Simulation summary

Q: What does r²SCAN give for an ordered alloy with Li substituting for 1 of 16 Ru atoms in ruthenium in P6$_{3}$/mmc (neutral Ru15Li cell of symmetry P-6m2) (remark: good to about 1 Å³)?
A: The volume difference from the pure host crystal per lithium atom is -1.4 Å^3.